| Compound | Space group | System | Functional | Remark | Formation energy [eV] |
|---|---|---|---|---|---|
| TaCuGe2 | P4/nmm, No. 129 | neutral Ge monovacancy (V_{Ge}) (next to 4 Cu and 4 Ta), 32-atom cell, from the pure elements | r²SCAN | - | 1.63 |
| Ti3AlN2 MAX phase | - | neutral Al monovacancy (V_{Al}), 48-atom cell, from the pure elements | PET-OMat-S (machine-learned potential) | - | 2.75 |
| Ga6AlP3As4 | Imm2 | neutral As-on-P antisite (site 3 of 3), 28-atom cell, from the pure elements | WC | doubtful: it includes the strain energy of another functional's geometry | 0.19 |
| Y8Ge5Te | I-4 | neutral C interstitial, 28-atom cell, from the pure elements | SOGGA | doubtful: it includes the strain energy of another functional's geometry | 0.93 |